Computed values

- Zn2SiO5 (space group Imm2): DFT (r2SCAN) (remark: without LO-TO splitting) top optical phonon 1073 cm-1
- AgAlSi3O8 (space group P-1): DFT (r2SCAN) (remark: without LO-TO splitting) top optical phonon 1170 cm-1
- MgIn2S4 (space group Fd-3m): DFT (r2SCAN) (remark: without LO-TO splitting) top optical phonon 354 cm-1
- c-Zr3N4 (space group I-43d): DFT (r2SCAN) (remark: without LO-TO splitting) top optical phonon 676 cm-1
- AgZnGaF6 (space group P-31c): DFT (r2SCAN) (remark: without LO-TO splitting) top optical phonon 525 cm-1
- K2Sb4S7 (space group C2/c): r2SCAN+rVV10 (remark: without LO-TO splitting) top optical phonon 342 cm-1
- CaNi(AsO4)(OH) (space group P212121): r2SCAN+U (remark: without LO-TO splitting) top optical phonon 3508 cm-1
- TiBr3 (space group P-1): r2SCAN+U+rVV10 (remark: without LO-TO splitting) top optical phonon 297 cm-1
- Ba6PtS5 (space group C2/m): r2SCAN+rVV10 (remark: without LO-TO splitting) top optical phonon 218 cm-1
- ZnGaAlSe4 (space group I-4): DFT (r2SCAN) (remark: without LO-TO splitting) top optical phonon 363 cm-1
- murdochite-type Ni6MnO8 (space group Fm-3m): r2SCAN+U (remark: without LO-TO splitting) top optical phonon 598 cm-1
- SrCu2Sb2 (space group P4/nmm): DFT (r2SCAN) (remark: without LO-TO splitting) top optical phonon 191 cm-1
- Ge3(PO4)F3 (space group R3): DFT (r2SCAN) (remark: has imaginary modes; without LO-TO splitting) top optical phonon 1033 cm-1
- KCr3O8 (space group C2/m): r2SCAN+U (remark: without LO-TO splitting) top optical phonon 1034 cm-1
- YNi5 (space group P6/mmm): DFT (r2SCAN) (remark: without LO-TO splitting) top optical phonon 317 cm-1
- NaBiF6 (space group R-3): DFT (r2SCAN) (remark: without LO-TO splitting) top optical phonon 563 cm-1
- LiMgAlH6 (space group P321): DFT (r2SCAN) (remark: without LO-TO splitting) top optical phonon 1720 cm-1
- orthorhombic BiF3: DFT (r2SCAN) (remark: without LO-TO splitting) top optical phonon 461 cm-1
- Ba5Bi3F (space group I4/mcm): r2SCAN+rVV10 (remark: without LO-TO splitting) top optical phonon 236 cm-1
- yavapaiite-type BaZr(PO4)2: DFT (r2SCAN) (remark: without LO-TO splitting) top optical phonon 1191 cm-1
- NaNd(SO4)2 (space group P-1): DFT (r2SCAN) (remark: without LO-TO splitting) top optical phonon 1184 cm-1
- PuOBr (space group P4/nmm): DFT (r2SCAN) (remark: without LO-TO splitting) top optical phonon 486 cm-1
- Nd2(C3H2O6)3·6H2O (space group R32): r2SCAN+rVV10 (remark: without LO-TO splitting) top optical phonon 3594 cm-1
- BaB2S3O13 (space group Pnma): DFT (r2SCAN) (remark: without LO-TO splitting) top optical phonon 1380 cm-1